Computed values

Within r²SCAN+rVV10, La6AuSe5 in C2/m is found to have a real dielectric function ε1(633 nm) of -2.3 and an imaginary part of the dielectric function at 633 nm of 3.9. Within DFT-r2SCAN, IrIn3 in Pnma is found to have a mean atoms-in-molecules (AIM) charge on Ir of -1.36 e and a mean atoms-in-molecules (AIM) charge on In of 0.45 e. Within DFT-r2SCAN, CoFeRhS4 in P4122 is found to have a worst-axis ρ0λ of 743 ×10⁻¹⁶ Ω m² and a current spin polarization of 90 %. Within r²SCAN+rVV10 shifted to the HSE06 gap, C8H3Cl3N2O2 in P-1 is found to have a lowest photon energy with direct absorption coefficient α_dir ≥ 1 μm⁻¹ of 3.92 eV, a theoretical absorption edge offset above Eg of 0.04 eV, a lowest photon energy with direct absorption coefficient α_dir ≥ 10 μm⁻¹ of 3.95 eV, an α_direct at λ = 589 nm of 0.00 per μm and a limiting efficiency of a 0.5-micrometre-thick solar cell based on the direct absorption spectrum of 0.1 %. Ca5GeBr12 in C2/m was studied in r²SCAN+rVV10 shifted to the HSE06 gap, where its n(0) equals 1.88, its optical dielectric constant equals 3.55, its index of refraction n for 589 nm light equals 1.94, its optical birefringence (λ → ∞) equals 0.049, its Δn(589 nm) equals 0.055 and its Abbe number (νd) equals 23. MnRhIr2 in I4/mmm was studied in DFT-r2SCAN, where its ⟨V_Bader⟩(Mn) equals 9.3 Å³, its ⟨V_Bader⟩(Rh) equals 13.9 Å³ and its ⟨V_Bader⟩(Ir) equals 16.1 Å³. K2IrF6 in P-3m1 was studied in r²SCAN shifted to the HSE06 gap, where its refractive index for 589 nm light polarised normal to the c axis equals 1.68 and its index of refraction along c at a wavelength of 589 nm equals 1.58. Within DFT-r2SCAN, CaCuZn3 in Cmcm is found to have an electric field gradient Vzz at Ca of -1.60 ×10²¹ V/m², an electric field gradient asymmetry η at the calcium nucleus of 0.09, an abs(CQ) for Ca of 1.58 MHz, a highest pure quadrupole resonance frequency of calcium of 0.339 MHz, an electric field gradient Vzz at Cu of -3.27 ×10²¹ V/m² and an electric field gradient asymmetry η at the copper nucleus of 0.37. Cs3AuGe4 in Pmmn was studied in DFT-r2SCAN, where its bulk/shear modulus ratio equals 1.98, its longitudinal speed of sound equals 2.49 km/s, its shear-wave speed cs equals 1.37 km/s, its average speed of sound equals 1.52 km/s, its Debye temperature θD equals 136 K and its κL,min equals 0.26 W/(m K). Within DFT-r2SCAN, RbAg5Se3 in P4/nbm is found to have an interband ε2 at 0.5 eV of 3.1, an interband ε2 at 0.75 eV of 2.6, an interband ε2 at 1 eV of 2.3, an interband ε2 at 1.25 eV of 2.3, an interband ε2 at 1.5 eV of 3.1 and an interband ε2 at 2 eV of 3.5. Within r²SCAN+rVV10, AlC3NH8Cl2 in P-1 is found to have a ⟨V_Bader⟩(N) of 12.7 Å³, a ⟨V_Bader⟩(H) of 6.7 Å³, a ⟨V_Bader⟩(Al) of 4.4 Å³, a ⟨V_Bader⟩(C) of 8.9 Å³ and a ⟨V_Bader⟩(Cl) of 34.3 Å³. Within DFT-r2SCAN, Sc2ZnGa2 in C2/m is found to have a stiffness matrix element C46 of 3.5 GPa.